DFT-r2SCAN gives Mg2CdSe3 (Cc) a modulus of rigidity (G) of 17 GPa and a tensile modulus of 45 GPa.
r2SCAN+rVV10 with HSE06 band edges predicts that R-3m Pt3Te4(0001) on F-43m LiAlGe(110) (remark: this method failed a lab check: a barrier's change between two metals on one substrate) has an electron Schottky barrier of 0.281 eV and a hole Schottky barrier of 0.0438 eV.
r2SCAN+rVV10 predicts that cubic ZnSe (100) with a fcc Ni (100) overlayer (remark: this method failed a lab check: work of separation) has an interfacial work of separation of 2.39 J m⁻².
r2SCAN+rVV10 gives hexagonal SrAs (10-10) with a hexagonal C (0001) overlayer a shortest distance across the interface of 2.91 angstrom and an interfacial dipole of 1.46 eV.
r2SCAN+rVV10 predicts that hexagonal MoSe2 (0001) with a cubic GaSb (111)B overlayer, lattice match 2 has an interfacial work of separation of 0.288 J m⁻², a shortest distance across the interface of 2.76 angstrom and an interfacial dipole of 0.312 eV.
r2SCAN+rVV10 with HSE06 band edges predicts that a palmierite-type Sr3V2O8 (0001)/hexagonal WSe2 (0001) stack has a barrier height for holes going from Sr3V2O8 to WSe2 of -0.784 eV and a barrier height for electrons going from WSe2 to Sr3V2O8 of 3.03 eV.
r2SCAN+rVV10 predicts that tetragonal Sr4P2O (001) with a cubic InSb (110) overlayer has an interfacial work of separation of 0.506 J m⁻², a shortest distance across the interface of 2.79 angstrom and an interfacial dipole of 1.63 eV.
r2SCAN+rVV10 gives B1 MgO (100) with a body-centered cubic V (100) overlayer, lattice match 2 a shortest distance across the interface of 2.17 angstrom and an interfacial dipole of 2.24 eV.
r2SCAN+rVV10 with HSE06 band edges gives B2 PrHg (100)/cubic BaF2 (111), lattice match 3 (remark: this method failed a lab check: a barrier's change between two metals on one substrate; 4f levels left out) an electron Schottky barrier of 1.23 eV and a hole Schottky barrier of 7.61 eV.
HSE06 with r2SCAN's spin-orbit shift gives SnO on SnS2 a calculated Eg(SnS2) of 2.46 eV and a calculated Eg(SnO) of 3.96 eV.
HSE06 with r2SCAN's spin-orbit shift predicts that WSi2N4 on PtSe2 has a calculated Eg(PtSe2) of 1.74 eV and a calculated Eg(WSi2N4) of 2.73 eV.
r2SCAN+rVV10 with HSE06 band edges predicts that Pca21 ZrO2(110) on Fm-3m KI(100), fit 2 has a barrier height for holes going from ZrO2 to KI of -0.618 eV and a barrier height for electrons going from KI to ZrO2 of 0.172 eV.
DFT-r2SCAN gives rhombohedral yttrium plutonium selenide (Y5Pu3Se8) (R-3m) a mean atomic volume of 24.6 Å³ per atom.
r2SCAN+rVV10 with HSE06 band edges predicts that Cmc21 Rb2Se3(010) on Cmce Bi2TeO6(010) has a barrier height for holes going from Rb2Se3 to Bi2TeO6 of 1.34 eV and a barrier height for electrons going from Bi2TeO6 to Rb2Se3 of -0.0853 eV.
r2SCAN+rVV10 gives rhombohedral Al6Ge5 (11-20) with a monoclinic Y2Si2O7 (110) overlayer an interfacial work of separation of 1.02 J m⁻², a shortest distance across the interface of 1.84 angstrom and an interfacial dipole of -1.46 eV.
r2SCAN+rVV10 gives palmierite-type Ba3V2O8 (01-12) with a hexagonal Zr (10-11) overlayer, lattice match 3 (remark: this method failed a lab check: work of separation) an interfacial work of separation of 1.48 J m⁻².
r2SCAN+rVV10 predicts that cubic ZrO2 (110) with a tetragonal AlGaAs2 (100) [zincblende (110)] overlayer has an interfacial work of separation of 1.19 J m⁻², a shortest distance across the interface of 1.72 angstrom and an interfacial dipole of 2.46 eV.
r2SCAN+rVV10 predicts that Fm-3m Cu(111) on Pnma TlAgTe(001) (remark: this method failed a lab check: work of separation) has an interfacial work of separation of 1.44 J m⁻².
HSE06 with r2SCAN's spin-orbit shift gives the 2D heterostructure CaI2/ZrS2 a calculated Eg(ZrS2) of 1.98 eV and a calculated Eg(CaI2) of 4.65 eV.
r2SCAN+rVV10 gives trigonal BaZnO2 (10-10) with an orthorhombic PtSi (011) overlayer (remark: this method failed a lab check: work of separation) an interfacial work of separation of 2.58 J m⁻².
DFT-r2SCAN gives orthorhombic calcium scandate (Pnma) an optical dielectric constant calculated with r2SCAN of 4.21.
r2SCAN+rVV10 gives grossite CaAl4O7 (100) with a 3C-Ag (111) overlayer, lattice match 2 (remark: this method failed a lab check: work of separation) an interfacial work of separation of 0.591 J m⁻².
DFT-r2SCAN predicts that Ti5Si3 on Ga2AsP(001) has an interfacial energy per unit area (γ_int) of 0.367 J m⁻².
r2SCAN+rVV10 with HSE06 band edges predicts that Fd-3m Ge(100) on I4/mmm Ba3In2O6(001) has a barrier height for holes going from Ge to Ba3In2O6 of 2.25 eV and a barrier height for electrons going from Ba3In2O6 to Ge of 0.810 eV.
DFT-r2SCAN gives the (102) surface of TiCuGeAs (P4/nmm) an E_surf of 1.10 J m⁻².
r2SCAN+rVV10 gives P-3m1 SrMg2Sb2(0001) on P63/mmc MoTe2(0001) an interfacial work of separation of 0.367 J m⁻², a shortest distance across the interface of 3.17 angstrom and an interfacial dipole of -0.0702 eV.
r2SCAN+rVV10 predicts that cubic HgF2 (100) with a rhombohedral Zr3O (10-11) overlayer (remark: this method failed a lab check: work of separation) has an interfacial work of separation of 6.24 J m⁻².
r2SCAN+rVV10 predicts that the Ta (110)–TiO2-ended SrTiO3 (001) (cubic perovskite type) interface (remark: this method failed a lab check: a work of adhesion's change between two substrates) has an interfacial work of separation of 2.73 J m⁻², a Wad (capped at 2γ_metal) of 2.73 J m⁻² and a Young's contact angle of 92.6 °.
r2SCAN+rVV10 predicts that orthorhombic Sr3GeO (010) with a SiC (100) (F-43m) overlayer has an interfacial work of separation of 2.33 J m⁻², a shortest distance across the interface of 1.60 angstrom and an interfacial dipole of 3.40 eV.
r2SCAN+rVV10 predicts that trigonal HfS2 (0001) with a ζ-Fe2N-type W2C (101) overlayer (remark: this method failed a lab check: work of separation) has an interfacial work of separation of 1.86 J m⁻².
r2SCAN+rVV10 predicts that Pca21 HfO2(210) on P-3m1 MgBe2N2(0001) has an interfacial work of separation of 1.38 J m⁻², a shortest distance across the interface of 1.56 angstrom and an interfacial dipole of 0.259 eV.
r2SCAN+rVV10 predicts that Fm-3m Co(100) on Fd-3m SrPd2(100) has an interfacial work of separation of 2.68 J m⁻², a shortest distance across the interface of 2.49 angstrom and a ΔΦ (Co relative to SrPd2) of 0.627 eV.